Simulation summary

Formula & Symmetry & Case & Method & Remark & Result \\
\hline
tetragonal SnBeAg₂Te₄ & I4̄2m, no. 121 & - & r2SCAN+rVV10 & - & shear modulus 16 GPa; elastic modulus 44 GPa \\
orthorhombic ZnCd₂Se₃ & Imm2, no. 44 & - & HSE06+D3 & - & magnetization M 0.00 μB per atom \\
cubic GaCu₆O₈ & Fm3̄m, no. 225 & - & r2SCAN & the magnetic order is undecided & largest atomic magnetic moment 0.57 μB; magnetisation μ0M 0.06 T; Fermi-level spin polarization magnitude 85 %; energy change from FM to the most stable non-FM ordering -58 meV per magnetic atom \\
trigonal Mg₃Sc₉O₂ & P3̄m1, no. 164 & - & r2SCAN & - & magnetization M 0.00 μB per atom \\
monoclinic ordered SrIn₀.₅Al₁.₅ & Cm, no. 8 & - & r2SCAN & - & shear modulus 33 GPa; elastic modulus 80 GPa \\
Mg2CdWO6 & R3 & - & r2SCAN & - & shear modulus 60 GPa; elastic modulus 158 GPa \\
trigonal Ta₂MgSr₃O₉ & P3̄m1, no. 164 & - & HSE06 & - & theoretical Eg 4.87 eV \\
monoclinic Na₂MnS₂O₈ & C2/c, no. 15 & - & r2SCAN+U & - & calculated density 3.07 g/cc; energy relative to the most stable decomposition products 1 meV atom⁻¹ \\
hexagonal Pb₃La₅ & P6₃/mcm, no. 193 & (112̄2)-oriented surface & r2SCAN & - & work function Φ 3.08 eV \\
orthorhombic Zn₂PtSc & Pmmn, no. 59 & - & r2SCAN & - & average volume per atom 15.6 Å3/atom \\
tetragonal AlPt₆Ta & P4/mmm, no. 123 & (112)-oriented surface & r2SCAN & - & surface energy per unit area 1.88 J/m2 \\
tetragonal GaCuGeS₄ & I4̄, no. 82 & neutral sulfur vacancy (V_S), sulfur-rich environment & r2SCAN & - & defect formation enthalpy ΔHf 2.19 eV \\
monoclinic Zr₅HfN₅ & C2/m, no. 12 & interstitial lithium atom (Liᵢ) & r2SCAN & - & single-atom lithium binding energy in the host -3.27 eV; intercalation voltage for one added Li atom -3.27 V; change in cell volume induced by one extra lithium atom 7.9 Å^3; Δμ_tot of the cell upon incorporation of a single Li atom 0.00 μB \\
trigonal ordered Mg₀.₈Cd₀.₂Te & P3m1, no. 156 & - & HSE06 & - & theoretical Eg^dir 2.49 eV \\
triclinic KSbSe₂ & P1̄, no. 2 & neutral selenium vacancy (V_Se), selenium-rich environment & r2SCAN+rVV10 & - & defect formation enthalpy ΔHf 1.45 eV \\
monoclinic ErSrF₅ & P2₁/c, no. 14 & - & HSE06 & 4f levels left out & theoretical Eg 9.58 eV \\